Computed values

[HISS] an O vacancy with added N near the interface of amorphous Al2O3 on amorphous InGaZn4O7, 1.0 Å into the amorphous InGaZn4O7 from interface 1 (remark: one site in one model; a lower structure may be missing; includes a wider rearrangement of the stack; not checked against measurements): E_reaction (passivation, N2 reservoir) at E_F = E_midgap of amorphous InGaZn4O7, negative for exothermic = 2.45 eV, reaction energy for passivating the defect with NH3 and liberating 3/2 H2, Fermi level at the middle of the amorphous InGaZn4O7 band gap (exothermic negative) = 3.68 eV